First-principles data

the reaction MoCp2Cl2(g) + 6 HCHO(g) → Mo(s) + 5 C2H2(g) + 6 CO(g) + 5 H2(g) + 2 HCl(g) by rev-vdW-DF2 (remark: this method missed its lab check, putting depositions too far uphill) -> ZPE-uncorrected reaction energy (electronic energies only) 14.21 eV, ΔG<sub>rxn</sub> (200 °C, each gas at 1 bar) 4.99 eV, ΔG<sub>rxn</sub> (300 °C, each gas at 1 bar) 3.39 eV, ΔG<sub>rxn</sub> (400 °C, each gas at 1 bar) 1.77 eV